Simulation summary

rev-vdW-DF2 gives the reaction Al(CH3CH(CH2)CH3)Br2* → Al(CH3CH(CH2)CH3)Br* + Br* on Al-terminated D023-ZrAl3(110) (remark: this method puts whole depositions too far uphill) an energy of reaction with all species adsorbed separately of -0.10 eV.
rev-vdW-DF2 predicts that the Ir(acetylacetonate)(CO)2 adsorbate on the Ir(100) slab (acac: acetylacetonate) has a ΔE_ZPE upon adsorption of -0.08 eV, a net adsorbate charge (Bader partitioning of the electron density) of -0.33 e, a change in work function due to adsorption of one adsorbate per 1.86 nm² of -0.45 eV and a maximum harmonic vibrational wavenumber of the adsorbate of 3046 1/cm.
r2SCAN+rVV10 predicts that a surface Ge atom (bonded to 3 Ge, and to C of the adsorbate; level with the adsorbate-free surface's top heavy atom) beside the adsorbed product of the step Ge-H* + AlMe2(OiPr) → Ge-Me* + AlHMe(OiPr) on hydrogen-passivated Ge(100)-2×1 surface with a single H on every dimer atom (θ = 0.78 nm⁻²) (remark: the product may have lower forms) has a smallest bonded Ge–Ge distance of 2.45 Å, a d_max(Ge–Ge) of 2.50 Å and a surface–adsorbate Ge–C bond length of 1.97 Å.
PBEsol predicts that antisite mixing between the sublattices of Al2La intermetallic [No. 227] (degree of long-range order η = 0.76, 1 for perfect order, 0 for a random alloy) (remark: from only two cells; the lattice partly rebuilt itself on relaxing) has a typical La–La nearest-neighbor distance of 3.42 Å, a typical dNN(La→Al) of 3.17 Å and a typical Al–Al nearest-neighbor distance of 2.75 Å.
HSE06 predicts that the barium–titanium complex (Ba_Hf–Ti_Hf) in monoclinic HfO2 (charge -1, spin 1/2, about C1 symmetry, nucleus: O with 1 O at 2.04 Å and 3 Hf at 2.11 to 2.23 Å, with the most spin) (remark: this charge is never the stable one) has a ¹⁷O hyperfine coupling (Axx + Ayy + Azz)/3 of -74.6 MHz, a ¹⁷O dipolar hyperfine coupling T (A∥ = a_iso + 2T) of -97.3 MHz, a ¹⁷O quadrupole coupling constant of -8.44 MHz, a ηQ of 0.16, a spin density integrated over the atom's Voronoi cell of 0.592 electrons and a site-projected net spin of s character (PAW sphere) of 0.013 electrons.
ωB97X-D3(BJ) gives gaseous LaCl3(py)⁻ (doublet, anion of: trichloro(pyridine)lanthanum) a distance from the lanthanum centre to a ligand chlorine atom of 2.672 Å, a d(La–N) of 2.403 Å, a min ∠Cl-La-Cl of 110 degrees, a largest angle subtended at La by two Cl atoms of 114 degrees, a smallest ∠(Cl–La–N) of 105 degrees and a widest angle at lanthanum between La–Cl and La–N bonds of 109 degrees.
HSE06 predicts that a Si dangling bond (backed by three C) with Sb in place of the Si near the interface of nitrided SiO2 on the polar faces of 4H-SiC (0.7 Å into the 4H-SiC from interface 1, the Si face, (0001), of 4H-SiC against nitrided SiO2) (remark: one site in one model; this method missed its lab check) has a 121Sb isotropic hyperfine interaction at the main spin-bearing atom, charge state +1 of 2547.2 MHz.
r2SCAN gives Na at the Cu(111)/bcc Ta(110) coincidence interface (replacing copper 3.1 Å away from the interface, one solute atom every 0.78 nm², tantalum strained 3.1% and -2.7% to fit a 14:10 ratio of surface cells at 10.2° rotation) (remark: not checked against measurements; an idealized interface, with no sites tried inside the Ta) a solute binding energy relative to a substitutional site in bulk Cu, negative if bound of -0.23 eV.
r2SCAN+rVV10 predicts that a self-standing CeO2(111) film of 5 cationic layers derived from the bulk Fm-3m fluorite structure (Cl substituted for O at 2 Cl per O, 1 O replaced per 51 Å² on each face) (remark: not checked against measurements) has an average surface M–Cl_3c bond length of 2.99 Å, a Bader partial charge averaged over surface chlorine atoms bridging 3 cations of -0.67 e, an average surface M–O_3c bond length of 2.25 Å, a Bader partial charge averaged over surface oxygen atoms bridging 3 cations of -1.13 e, an average surface M–O_4c bond length of 2.36 Å and a Bader partial charge averaged over surface oxygen atoms bridging 4 cations of -1.18 e.
r2SCAN ΔSCF on r2SCAN+rVV10 geometries gives a C atom (in C5HF6O2, which has no bond to the surface; bonded to 3 F and C; one of 2 alike) of reacted hexafluoroacetylacetone (enol) (split into C5HF6O2 (with no bond to the surface) and H (on N)) on NH2-, OH- and NH-terminated amorphous Si2N2O (1.7, 3.4 and 3.4 per nm², respectively) (θ = 0.85 nm⁻²) (remark: not checked against measurements; one small patch, and a learned potential made the glass; the surface is metastable, as it has a lower form; other products may be lower) a C 1s binding energy shift referenced to gas-phase 1,1,1,5,5,5-hexafluoro-2,4-pentanedione (C bonded to 3 F and C), mean over 2 such atoms of -2.41 eV, an initial-state part of the C 1s shift (relative to C bonded to 3 F and C in gaseous Hhfac, a mean over 2 such atoms) of -1.46 eV and a final-state (screening) part of the C 1s shift (relative to C bonded to 3 F and C in gaseous Hhfac, a mean over 2 such atoms) of -0.95 eV.
B3LYP-D4/C-PCM gives transition state 1 of the Si(GeH3)(OH)F-GeH3 + OH⁻ reaction in water (Si–Ge scission, cluster model of SiGe) (3 further explicit waters, etchant at 1 mol/L, associative path; at this point: Si-O forms and 2 H transfers) a Si–Ge distance to the leaving group of 2.393 Å, a magnitude of the imaginary vibrational frequency of 609 1/cm, a length of the partially formed Si-O bond of 2.721 Å and a bond angle between the attacking and departing groups of 75 degrees.
ωB97X-D3(BJ) gives the reactant complex of the gas-phase protolysis PtCl2(CO)2 + CH3C(O)OH → Pt(CH3C(O)O)Cl(CO)2 + HCl (singlet) a S − ΣS(free reactants) at 298 K, 1 bar of -147.4 J/(mol K) and a sum of Hirshfeld charges on the atoms of the first reactant of 0.04 e.
r2SCAN molecular dynamics predicts that one impact of a neutral 35 eV Ar atom on restructured form of amorphous SiO2 with F (θ = 0°, impact point 0.1 Å from the uppermost Si atom, impact parameter 0.89 Å to an F at +0.8 Å and 0.10 Å to an Si at −0.4 Å relative to the top, Ts = 0 K, depth positive below the highest host atom, negative above) (remark: one trajectory, not a mean; a learned potential made the glass) has a change in potential energy ΔU at t = 34.9 fs of 13.69 eV, a change in potential energy ΔU at t = 51.2 fs of 13.84 eV, a change in potential energy ΔU at t = 65.7 fs of 14.56 eV, a change in potential energy ΔU at t = 80.3 fs of 16.26 eV, a change in potential energy ΔU at t = 122.1 fs of 20.61 eV and a change in potential energy ΔU at t = 204 fs of 16.44 eV.
PW6B95-D3(BJ)//ωB97X-D3(BJ) predicts that the ligand-exchange pathway from WH(O)2Cl + AlH3 to WH2(O)2 + AlH2Cl in the gas phase (remark: not checked against measurements) has an enthalpy of the singlet transition state for step 2 of 2 relative to the separated reactants at 298 K of -124.6 kJ mol⁻¹.
HSE06 predicts that vanadium at the titanium position in rutile TiO2 (charge 0, spin 1/2, about C2v symmetry, nucleus: O with 3 Ti at 1.91 to 2.02 Å, 4.62 Å from the atom with the most spin, mean of 4 alike) (remark: its structure isn't quite that of the measured centre) has a ¹⁷O hyperfine coupling (Axx + Ayy + Azz)/3 of -0.30 MHz, a ¹⁷O dipolar hyperfine coupling T (A∥ = a_iso + 2T) of -0.20 MHz, a ¹⁷O quadrupole coupling constant of 1.66 MHz, a ηQ of 0.88 and a spin density integrated over the atom's Voronoi cell of 0.000 electrons.
PBEsol ΔSCF on HSE06 geometries predicts that a Ga atom (bonded to 1 N at 1.78 Å and 2 O at 1.78 to 1.79 Å; bonded to the added N; 0.8 Å into the amorphous InGaZnO4 from the interface) at an O vacancy with 2 N in place of 2 O beside it (charge 0; 0.6 Å into the amorphous InGaZnO4 from the interface) in a stack of a-Al2O3/a-InGaZnO4 stack (remark: atoms' shifts narrowly missed their lab check; one small model of the interface; includes a wider rearrangement of the stack) has a Ga 2p BE shift vs. the same atom without the defect of 0.83 eV, a Ga 2p chemical shift due to initial-state effects, relative to the same atom in the defect-free system of 1.18 eV and a final-state (screening) contribution to the Ga 2p binding energy shift relative to the same atom in the defect-free structure of -0.35 eV.
r2SCAN on HSE06 geometries predicts that Cu on Hf's site in HfSiO4 [I41/amd] (charge -1, spin 1, about C2v symmetry, nucleus: O with 1 Si at 1.62 Å, 1 Cu at 2.18 Å and 1 Hf at 2.19 Å, 2.18 Å from the atom with the most spin, mean of 2 alike) has a ¹⁷O quadrupole coupling constant of 3.63 MHz and a spin density integrated over the atom's Voronoi cell of 0.072 electrons.
r2SCAN gives an O atom (bonded to 1 In, 1 Ga and 2 Zn; 3.55 Å from the defect) at an O vacancy (charge 0; the missing O was bonded to 1 In and 3 Zn; nearest metals In at 1.4 Å, Zn at 1.9 Å, Zn at 2.0 Å, Zn at 2.2 Å and Zn at 3.2 Å) in non-crystalline In–Ga–Zn oxide with [In]:[Ga]:[Zn] = 2:1:3 (remark: such values missed their lab check; a learned potential made the glass) a NQCC C_Q for ¹⁷O of 4.57 MHz and an asymmetry parameter η of the electric field gradient tensor of 0.40.
transition-state theory on RPBE with r2SCAN+rVV10's prefactor gives one adsorbed Ni atom on an Nb(100) substrate (remark: the same calculation in r2SCAN+rVV10 missed its lab check on barriers; the prefactor is assumed, and may be tenfold off) an exchange rate per path with a surface atom at 25 °C of 8.7e-09 s⁻¹, an exchange rate per path with a surface atom at 100 °C of 0.00011 s⁻¹, an exchange rate per path with a surface atom at 250 °C of 5.2 s⁻¹ and an exchange rate per path with a surface atom at 400 °C of 2000 s⁻¹.
r2SCAN with HSE06 band edges gives palladium at the tantalum position (Pd_Ta) in ferroelectric TaLiO3 (remark: a charge may not be stable; such peaks were too low in GaN) a luminescence band maximum for radiative capture of a hole by the defect with charge -2 of 2.23 eV.
one-shot HSE06 on r2SCAN+rVV10 orbitals and geometries gives a free-standing (101) film of 6 cation layers cut from anatase (I41/amd) TiO2 (2×1 cell, bare, doped with 2 La for Ti and 1 O vacancy per 39 Å² cell, dopants in the middle layers) (remark: not checked against measurements; the k-mesh can miss a band edge) an ionization energy of the surface with the higher vacuum level of 8.50 eV and an ionisation energy on the lower-vacuum-level side of 7.86 eV.
HSE06 on r2SCAN+rVV10 geometries gives perovskite-phase SrTiO3 with Ba occupying 2 of the Sr sites and Hf occupying 2 of the Ti sites in 8 formula units (one SQS realization, σ = 0, space group Cc) (remark: not checked against measurements) a calculated bandgap of 3.87 eV.
RPBE on r2SCAN+rVV10 geometries gives a shorted capacitor of polar (Pca21) Hf0.5Zr0.5O2 (111) between Ru(0001) electrodes (6 cation planes thick, ordered alloy, hcp Ru strained to fit the film, abrupt single-domain model, polarization counted from cubic fluorite, with Sc in place of all the outermost cations and 1/2 O removed for each outermost cation at its top interface, at the top electrode) (remark: the same calculation in r2SCAN+rVV10 missed its lab check; includes any change in the interface's bonding) a change in electron barrier height on polarisation reversal (pointing away from the electrode minus towards it) of 0.04 eV.
RPBE gives an ordered alloy with germanium at a site fraction x = 1/8 on the indium sublattice of indium phosphide (InP) [No. 216] (charge-neutral In7GeP8 cell with F-43m symmetry) a lattice constant a_avg expressed for the parent unit cell of 5.995 Å.